Calculated properties

TiRh3 in Pm-3m
functional: optB88-vdW
electronic density of states near the Fermi level (within about 0.2 eV): 0.919 states/eV per atom
average Fermi velocity: 4.086 10⁵ m/s

Au3Ag7 in No. 12
functional: EAM (force field)
volume: 16.8 Å^3/atom

BaNiGa2 in No. 166
functional: r²SCAN
length of lattice vector a: 4.171 Å
c lattice constant: 18.03 Å
theoretical density: 6.151 g/cm3
average nearest-neighbor distance ⟨d_NN⟩: 2.713 Å
separation of the closest pair of atoms: 2.466 Å

MgMnIn4Se8 in No. 160, P-on-Se substitution (PSe) (next to 4 In), substituted fraction x = 1/16
functional: HSE06
remark: not the ground state
total magnetic moment per cell: 9 μB
maximum atom-resolved spin moment: 4.485 μB

MoPt6Ni5, slab model of the (001) surface, ~11 Å thick ({110} of the parent tetragonal lattice), outermost Ni replaced by Pd
functional: HSE06
net magnetic moment μ: 0.32 Bohr magnetons per atom

SrRuPF in No. 129
functional: PBEsol
electronic density of states near the Fermi level (within about 0.2 eV): 0.294 states/eV per atom
G_VRH: 48.29 GPa
Young's modulus E in the Hill approximation: 123.4 GPa
elastic stiffness constant C11: 177.3 GPa
elastic stiffness constant C12: 77.53 GPa
elastic stiffness constant C13: 61.61 GPa

YLuS3 in No. 63
functional: HSE06
calculated min. direct gap: 2.025 eV

Ag2Sn3SiAs6 in P1
functional: r²SCAN
calculated electronic band gap: 0.00 eV

KVCl6 in F-43m, neutral Cl vacancy, 32-atom cell
functional: HSE06
calculated energy gap between occupied and unoccupied states: 1.221 eV
total magnetic moment per cell: 1 μB
maximum atom-resolved spin moment: 0.959 μB

KNaSr2Br6 in No. 146
functional: mTASK
remark: doubtful
direction-averaged hole mass m_h (harmonic mean): 1.696 mₑ

FeCo2PdNi4 in No. 115, neutral Fe-on-Ni antisite (FeNi) (next to 4 Co, 4 Ni and 4 Pd), cell size N_atoms = 32
functional: r²SCAN
electronic density of states near the Fermi level (within about 0.4 eV): 0.753 states/eV per atom
spin polarization near the Fermi level: -64.07 %
total magnetic moment per cell: 41.64 μB
maximum atom-resolved spin moment: 3.205 μB

ordered Ga0.5Al0.5Bi in No. 122
functional: LDA
remark: doubtful: it includes the strain energy of another functional's geometry
heat of formation: 0.07 eV/atom

MnC4N6 in No. 136
functional: HSE06
remark: not the ground state
length of lattice vector a: 7.134 Å
c lattice constant: 7.483 Å

Ga6Al15Si2P19 in No. 8, dopants on nearby sites
functional: LDA
remark: doubtful: it includes the strain energy of another functional's geometry
E(pair) − E(isolated defects): -0.634 eV

BaTa5O8 in No. 83, neutral N in an interstitial position (N_i), 28-site supercell, all Δμ = 0 relative to the elemental phases
functional: HSE06
remark: doubtful: it includes the strain energy of another functional's geometry
ΔE_f: 0.08 eV

PdAgTl2Cl6 in Fm-3m, Sn substituting for Tl, 1 in 8
functional: HSE06
remark: doubtful
substitutional energy: 1.03 eV

AgFeI4 in No. 82
functional: WC
remark: not the ground state
maximum atom-resolved spin moment: 3.414 μB

Sn3Si6C in No. 44
functional: PET-MAD-S 1.6 (machine-learned potential)
heat of formation: 0.37 eV/atom

TiIrZnGa in No. 216, Cd-on-Ga substitution (CdGa), substituted fraction x = 1/8
functional: r²SCAN
substitutional energy: 1.11 eV

Hf4S3Se5 in Pm, neutral Se vacancy (site 2 of 5), 24-atom cell
functional: optB88-vdW
remark: doubtful: the moment doesn't fit the electron count, so bands are partly filled on this k-mesh
total magnetic moment per cell: 1.732 μB
maximum atom-resolved spin moment: 0.410 μB

HgPH3 in No. 11, freestanding sheet, 2 layers thick
functional: HISS+SOC
ionisation energy: 5.28 eV

Hf2NbSb in No. 123
functional: MACE-MPA-0 (machine-learned potential)
G_VRH: 61.50 GPa
Young's modulus E in the Hill approximation: 159.3 GPa
elastic stiffness constant C11: 201.6 GPa
elastic stiffness constant C12: 102.7 GPa
elastic stiffness constant C13: 78.73 GPa
elastic stiffness constant C33: 242.5 GPa

V2MoSi in No. 40, neutral missing Mo atom (Va_Mo), cell size N_atoms = 32
functional: LDA
electronic density of states near the Fermi level (within about 0.4 eV): 0.818 states/eV per atom

BiAlTe3 in No. 11, (010) slab, thickness t = 4.1 Å
functional: PBEsol
calculated min. direct gap: 1.759 eV

La4Sn2O in No. 139, (100) slab, thickness t = 4.8 Å
functional: LDA
electronic density of states near the Fermi level (within about 0.2 eV): 1.261 states/eV per atom

Sc2PtPd in No. 225
functional: MS-PBEl
remark: doubtful: it includes the strain energy of another functional's geometry
heat of formation: -1.12 eV/atom

ordered GeTe0.75Se0.25 in No. 221
functional: LDA
remark: doubtful: the cell and its end members may not have kept one structure
mixing energy relative to GeTe and GeSe in the Fm-3m structure: 23.12 meV atom⁻¹

Ag4Au4Ga2Sb in C2/m
functional: PBEsol
heat of formation: -0.07 eV/atom

InLaSe3 in No. 11
functional: OFR2
remark: doubtful: it includes the strain energy of another functional's geometry
heat of formation: -1.33 eV/atom

SrPbSTe in No. 160
functional: OFR2
calculated electronic band gap: 1.86 eV

RuCo2Ni in P4/mmm, Au substituting for Ru, 25% Au
functional: r²SCAN
electronic density of states near the Fermi level (within about 0.4 eV): 0.913 states/eV per atom
spin polarization near the Fermi level: -42.00 %
total magnetic moment per cell: 22.62 μB
maximum atom-resolved spin moment: 2.064 μB

LaUAs2 in No. 123
functional: MS-PBEl
volume: 26.8 Å^3/atom